DFT results

DFT (LDA) gives SnZnSSe [R3m] a volume of 23.0 Å³/atom.

PET-MAD-S 1.6 (machine-learned potential) predicts that Sc3Ga2Al3N8 [P3m1] has an elastic constant C44 of 56.28 GPa, a Poisson's ratio (Hill average) of 0.316, a longitudinal speed of sound in a polycrystal of 8.203 km/s, a transverse speed of sound in a polycrystal of 4.258 km/s and an elastic Debye temperature of 617.9 K.

DFT-PBE predicts that NdCoNi2B4 [Pm] has a volume of 10.6 Å³/atom.

PW91 predicts that MnPtAgGe [F-43m] has a magnetic moment of 1.02 μB/atom.